DFT results

YIrGa4 (space group Cmcm) by DFT (r2SCAN) -> orbital-resolved DOS at E_F for Y 4d (eV⁻¹ per Y atom) 0.36, orbital-resolved DOS at E_F for Ir 5d (eV⁻¹ per Ir atom) 0.30, orbital-resolved DOS at E_F for Ga 4s (eV⁻¹ per Ga atom) 0.040, orbital-resolved DOS at E_F for Ga 4p (eV⁻¹ per Ga atom) 0.19
Rb3Cd4F12 (space group Im-3m) by DFT (r2SCAN) -> orbital-resolved DOS at E_F for Cd 4d (eV⁻¹ per Cd atom) 0.38, orbital-resolved DOS at E_F for F 2p (eV⁻¹ per F atom) 0.37
Co2PdTe3 (space group P21/m) by r2SCAN+rVV10 -> orbital-resolved DOS at E_F for Co 3d (eV⁻¹ per Co atom) 0.69, orbital-resolved DOS at E_F for Pd 4d (eV⁻¹ per Pd atom) 0.27, orbital-resolved DOS at E_F for Te 5s (eV⁻¹ per Te atom) 0.009, orbital-resolved DOS at E_F for Te 5p (eV⁻¹ per Te atom) 0.42
Co3Ge2 (space group Cmcm) by DFT (r2SCAN) -> orbital-resolved DOS at E_F for Co 3d (eV⁻¹ per Co atom) 0.61, orbital-resolved DOS at E_F for Ge 4s (eV⁻¹ per Ge atom) 0.021, orbital-resolved DOS at E_F for Ge 4p (eV⁻¹ per Ge atom) 0.17
CuFeZn (space group Pbcm) by DFT (r2SCAN) -> orbital-resolved DOS at E_F for Fe 3d (eV⁻¹ per Fe atom) 0.65, orbital-resolved DOS at E_F for Cu 3d (eV⁻¹ per Cu atom) 0.080, orbital-resolved DOS at E_F for Zn 3d (eV⁻¹ per Zn atom) 0.010
ordered Ba0.5Sr0.5AgIn (space group P-3m1) by DFT (r2SCAN) -> orbital-resolved DOS at E_F for Ba 5d (eV⁻¹ per Ba atom) 0.52, orbital-resolved DOS at E_F for Sr 4d (eV⁻¹ per Sr atom) 0.52, orbital-resolved DOS at E_F for Ag 4d (eV⁻¹ per Ag atom) 0.058, orbital-resolved DOS at E_F for In 5s (eV⁻¹ per In atom) 0.029, orbital-resolved DOS at E_F for In 5p (eV⁻¹ per In atom) 1.21
Ba6OSb3 (space group Cmc21) by r2SCAN+rVV10 -> orbital-resolved DOS at E_F for Ba 5d (eV⁻¹ per Ba atom) 0.29, orbital-resolved DOS at E_F for Sb 5s (eV⁻¹ per Sb atom) 0.019, orbital-resolved DOS at E_F for Sb 5p (eV⁻¹ per Sb atom) 0.073, orbital-resolved DOS at E_F for O 2p (eV⁻¹ per O atom) 0.020
AlIr4Sc2Si3 (space group P-4m2) by DFT (r2SCAN) -> orbital-resolved DOS at E_F for Sc 3d (eV⁻¹ per Sc atom) 1.08, orbital-resolved DOS at E_F for Ir 5d (eV⁻¹ per Ir atom) 0.45, orbital-resolved DOS at E_F for Al 3p (eV⁻¹ per Al atom) 0.52, orbital-resolved DOS at E_F for Si 3p (eV⁻¹ per Si atom) 0.42